Calculated properties

monoclinic ZrO2 (P21/c), La on Zr's site next to Ti on Zr's site, charge 0, spin 1/2, about C1 symmetry, nucleus: Ti with 6 O at 1.85 to 2.14 Å, part of the defect, 2.89 Å from the atom with the most spin by r2SCAN on HSE06 geometries (remark: a lower, rearranged state exists) → net spin on the atom (in its Voronoi cell) -0.014 electrons
gas-phase proton-transfer reaction HfI4 + H2O2 → Hf(OOH)I3 + HI by transition-state theory with Eckart tunneling on PW6B95-D3(BJ)//ωB97X-D3(BJ) (remark: the same calculation in ωB97M-V missed its lab check on rates) → log10 of the rate constant in cm³ molecule⁻¹ s⁻¹ (100 °C, high-pressure limit) -14.9, log10 of the rate constant in cm³ molecule⁻¹ s⁻¹ (200 °C, high-pressure limit) -14.7, log10 of the rate constant in cm³ molecule⁻¹ s⁻¹ (300 °C, high-pressure limit) -14.5, log10 of the rate constant in cm³ molecule⁻¹ s⁻¹ (400 °C, high-pressure limit) -14.3
otherwise H-covered Si(001)-2×1, reaction Sb(CH3)3(g) → Sb(CH3)2* + CH3* (dissociative adsorption) at the two atoms of one dimer (bare Si and bare Si), 2.36 nm² cell by r2SCAN+rVV10 (remark: its k-points omit Γ, so the gap may be too wide) → highest occupied level of the slab (before the step, relative to vacuum) -5.15 eV, lowest unoccupied level of the slab (before the step, relative to vacuum) -3.98 eV
4H-SiC(11-20) surface covered with nitrided SiO2, N atom (bonded to 1 H at 1.03 Å and 3 Si at 1.83 to 1.90 Å; bonded to the added H; 0.8 Å into the 4H-SiC from the interface) at interstitial H (charge +1; at the interface) in a stack by HSE06 ΔSCF (remark: atoms' shifts narrowly missed their lab check; one small model of the interface) → core-level N 1s binding-energy shift (relative to the same atom without the defect) 2.91 eV